{"compound": "gas-phase ligand-exchange reaction TaCl5 + SiH2Cl2 → TaHCl4 + SiHCl3", "method": "ωB97X-D3(BJ)", "length of the newly formed Ta–H bond in the first product [Å]": 1.73, "MBO(Ta–H) for the new bond in the first product": 0.96, "Hirshfeld atomic charge of tantalum in product 1 [e]": 0.58, "r(Si–Cl) for the bond formed in the second product [Å]": 2.03, "MBO of the newly formed Si–Cl bond in product 2": 1.22, "Hirshfeld charge of the silicon atom in the second product [e]": 0.35}
{"compound": "gas-phase dissociative ionization e⁻ + GeHMe2Cl → GeHMe2⁺ + Cl + 2 e⁻", "method": "CCSD(T)//ωB97X-D3(BJ)", "remark": "not checked against measurements", "minimum energy thermochemically required for the reaction at 0 K [eV]": 11.16}
{"compound": "dissociation of adsorbed Ir(CO) into Ir* and CO* on Ir(111)", "method": "r²SCAN+rVV10//rev-vdW-DF2", "remark": "this method puts whole depositions too far uphill", "energy change of the surface reaction, each species adsorbed on its own [eV]": 0.08}
{"compound": "perovskite SrTiO3 with 2 substitutional Ga_Ti and 1 V_O in 8 formula units", "system": "lowest arrangement found, stress-free, space group Pm, pseudocubic axes a ≤ b ≤ c, single domain at 0 K and fixed strain", "method": "GGA-PBEsol", "remark": "the same calculation in r2SCAN+rVV10 missed its lab check; a very soft mode makes the permittivity uncertain along one axis; functionals disagree over twofold along one direction; the cell is polar, so this may be a frozen ferroelectric's response; its symmetry isn't settled; omits the quantum motion that keeps real SrTiO3 non-polar", "lowest eigenvalue of ε(0)": 134, "intermediate principal static dielectric constant": 155, "maximum static dielectric eigenvalue ε_max": 3990}
{"compound": "the reaction BH3* + F* → BH2* + HF* on W(110)", "method": "harmonic transition-state theory on RPBE//rev-vdW-DF2", "log10(kf/s⁻¹) at 200 °C, per site at unit coverages": -3.7, "log10(kf/s⁻¹) at 300 °C, per site at unit coverages": -0.8, "log10(kf/s⁻¹) at 400 °C, per site at unit coverages": 1.3, "log10 of the site-normalized backward rate constant in s⁻¹ at unit coverages, 300 °C": 7.6}
{"compound": "H-terminated Ge(100)-(2×1) (one H per dimer atom)", "system": "etch step (*Ge)2(*GeH)GeH + H2O(g) → (*Ge)2(*GeH)Ge(OH) + H2(g) (H2O replacing H), 1.28 nm² cell", "method": "r²SCAN+rVV10", "ZPE correction to Ea (adsorbed state → TS) [eV]": -0.11, "ΔE_ZPE of the transition state vs. separated reactants [eV]": -0.07, "zero-point vibrational energy (ZPVE) correction to the pre-reaction adsorption energy [eV]": 0.04, "ZPE contribution to the overall reaction energy (reactants and products both separated) [eV]": -0.15}
{"compound": "a-InGaZnO (In:Ga:Zn = 3:1:1)", "system": "Zn atom (neighbours O at 1.96, 2.01 and 2.04 Å; H at 1.69 Å; nearest metal In at 3.10 Å; 1.69 Å from the defect) at an O vacancy holding two H (charge 0; as two H on metals; the missing O was bonded to 2 In and 2 Zn; nearest metals Zn at 1.9 Å, In at 2.2 Å, Zn at 2.5 Å, In at 2.5 Å and Zn at 3.0 Å)", "method": "r²SCAN", "remark": "such values missed their lab check; a learned potential made the glass", "QCC C_Q for Zn-67 [MHz]": 19.0, "EFG asymmetry parameter η": 0.83}
{"compound": "H-covered 4H-SiC(0001)", "system": "reaction NH2(g) + H* → NH3(g) (abstraction by a radical) at a surface Si atom, 0.98 nm² cell", "method": "HSE06-D3(BJ)//r²SCAN+rVV10", "remark": "its k-points omit Γ, so the gap may be too wide", "theoretical thin-slab band gap including surface states before the reaction [eV]": 3.75, "vacuum-referenced highest occupied level of the unreacted slab [eV]": -6.55, "slab LUMO energy relative to vacuum before the reaction step [eV]": -2.79, "theoretical energy gap of the thin slab including surface states at the reaction's saddle point [eV]": 3.34, "theoretical gap between the highest occupied and lowest unoccupied levels of the reacted thin slab (surface states included, any gaseous product removed) [eV]": 2.21, "top of the slab's occupied states referenced to vacuum after the step once any gaseous product has left [eV]": -5.59}
{"compound": "gaseous 1,2,4-triazole", "system": "N atom (bonded to C and N), isolated molecule", "method": "r²SCAN on r²SCAN+rVV10 geometries", "initial-state Bader charge of N (no core hole) [e]": -0.71, "Bader charge on core-ionised N, counting the hole's positive charge [e]": -0.69}
{"compound": "reaction Rh(acac)3* + O* → Rh(CH3C(O)CHC(CH2)O)(acac)2* + OH* on Rh(111) precovered with 5.1 O per nm²", "system": "1.57 nm² cell, acac: acetylacetonate", "method": "harmonic transition-state theory on optB88-vdW//rev-vdW-DF2", "remark": "the same calculation in rev-vdW-DF2 missed its lab check on clean surfaces' barriers; may be too fast, as any rise to the separated fragments isn't counted", "log10(kf/s⁻¹) at 200 °C, per site at unit coverages": 1.0, "log10(kf/s⁻¹) at 300 °C, per site at unit coverages": 3.2, "log10(kf/s⁻¹) at 400 °C, per site at unit coverages": 4.8}
{"compound": "low quartz (silica)", "system": "V_O-As_Si associate, net spin 1 μB at charge 0 and 0 μB at charge -1", "method": "HSE", "transition level ε(0/1−) measured from the VBM [eV]": 5.38, "transition level ε(0/1−) measured down from the CBM [eV]": 2.45}
{"compound": "two-atom system of uncharged Sn and Ir in free space", "system": "lowest electronic state found", "method": "scalar-relativistic r²SCAN", "HOMO level at 0.4 Å separation [eV]": -5.29, "HOMO level at 0.45 Å separation [eV]": -5.75, "HOMO level at 0.5 Å separation [eV]": -5.81, "HOMO level at 0.6 Å separation [eV]": -2.84, "HOMO level at 0.7 Å separation [eV]": -2.54, "HOMO level at 0.8 Å separation [eV]": -3.35}
{"compound": "clean Co(0001) surface", "system": "surface Co atom (bonded to 9 Co, and to B of the adsorbate; 0.1 Å above the adsorbate-free surface's top heavy atom; one of 2 alike) beside reacted B2H6 (split into B2H5 (on Co) and H (on Co)), coverage 1.19 per nm²", "method": "PBEsol ΔSCF on r²SCAN+rVV10 geometries", "remark": "its lab check passed, but had no case like this; other products may be lower; about the mean of a spin-split line", "Co 2p3/2 CLS relative to the substrate component [eV]": -0.18}
{"compound": "gas-phase electron-impact dissociative ionization SiBr2 + e⁻ → Br⁺ + SiBr + 2e⁻", "method": "B2GP-PLYP-D3(BJ)//ωB97X-D3(BJ)", "remark": "not checked against measurements", "minimum energy thermochemically required for the reaction at 0 K [eV]": 15.32}
{"compound": "Ru_Pt in free-standing monolayer 1T-PtS2", "method": "r²SCAN+rVV10", "remark": "such values missed their lab check", "transition level ε(1+/0) measured from the VBM [eV]": 0.08, "transition level ε(1+/0) measured down from the CBM [eV]": 1.98, "ε(+1/0) − E_vac [eV]": -6.60, "transition level ε(0/1−) measured from the VBM [eV]": 1.28, "transition level ε(0/1−) measured down from the CBM [eV]": 0.79, "ε(0/-1) − E_vac [eV]": -5.40}
{"compound": "gas-phase DI channel e⁻ + InFBr → 2e⁻ + InBr⁺ + F", "method": "r²SCAN-D4//ωB97X-D3(BJ)", "remark": "not checked against measurements", "minimum energy thermochemically required for the reaction at 0 K [eV]": 12.11}
{"compound": "gaseous Ir(MeCp)(CO)", "system": "name: carbonyl(methylcyclopentadienyl)iridium", "method": "ωB97M-V without VV10//ωB97X-D3(BJ)", "remark": "not checked against measurements; a ground state's spin is unsure", "mean electronic polarisability at zero frequency [Å³]": 18.0}
{"compound": "gas-phase reaction Ru(tBu-amd)2(CO)2 + NH3 → Ru(NH2)(tBu-amd)(CO)2 + HtBu-amd", "system": "tBu-amd: N,N'-di-tert-butylacetamidinato", "method": "r²SCAN-D4//PBE0-D3(BJ)", "remark": "not checked against measurements; the saddle lies below the separated products; the barrier from the reactants' complex may be much higher", "enthalpy of activation at 298 K (one step, relative to separated reactants) [kJ/mol]": 55.8}
{"compound": "MoCl adsorbed on the Si-terminated (112) surface of tetragonal MoSi2", "method": "RPBE//rev-vdW-DF2", "remark": "the same calculation in rev-vdW-DF2 missed its lab check", "formation energy, ΔE_form, using solid Mo, HCl gas and H2 gas as references [eV]": -1.39}
{"compound": "one Co atom on free-standing monolayer h-BN with a six-atom hole (one ring)", "system": "where it lands, in a periodic sheet of 66 atoms", "method": "r²SCAN+rVV10", "HOMO energy relative to the vacuum level on the atom's side [eV]": -5.09, "E_LUMO − E_vac (atom side) [eV]": -3.74}
{"compound": "conversion of surface-bound AlH(N(CH3)3) to surface-bound Al(N(CH3)3) plus one H adatom on the aluminum/cobalt-terminated (110) face of CoAl", "method": "r²SCAN+rVV10//rev-vdW-DF2", "remark": "the same calculation in rev-vdW-DF2 missed its lab check; the slab's lower magnetic state isn't used", "activation energy (Ea) relative to the adsorbed reactant state [eV]": 0.05}
{"compound": "C_B in free-standing monolayer h-BN", "method": "rev-vdW-DF2", "remark": "such values missed their lab check", "transition level ε(1+/0) measured from the VBM [eV]": 2.24, "ε(+1/0) − E_vac [eV]": -3.73}
{"compound": "F-covered amorphous HfO2 (6.7 F atoms/nm²)", "system": "reaction Hf* + 4 F* + 2 CO(g) → Hf vacancy + HfF4(CO)2(g) at a top Hf atom (originally bonded to 5 F and 1 O), 1.19 nm² cell", "method": "RPBE//r²SCAN+rVV10", "remark": "not checked against measurements; one patch of a glass that a learned potential made; the surface is metastable, as it has a lower form", "overall reaction energy per atom removed [eV]": 1.37}
{"compound": "loss of H⁺ from [Al(C2HO4)(H2O)4]²⁺ to form [Al(C2O4)(H2O)4]⁺ in aqueous solution", "system": "ligand, in any protonation state: oxalate", "method": "LC-ωPBE-D3(BJ)/SMD//B3LYP-D4 with no outer waters and a literature proton hydration energy", "remark": "the same calculation in ωB97M-V/SMD missed its lab check; the method's mean absolute error on like measurements is 4.1 log units", "ionisation constant pKa at 25 °C": -6.7}